Simulation summary

crystal	space group	system	functional	remark	net spin on all the Ga atoms [electrons]	net spin on all the N atoms [electrons]
wurtzite GaN	P63mc	vacancy of N, charge +2, spin 1/2, about C3v symmetry	HSE06	this charge is never the stable one	0.66	0.34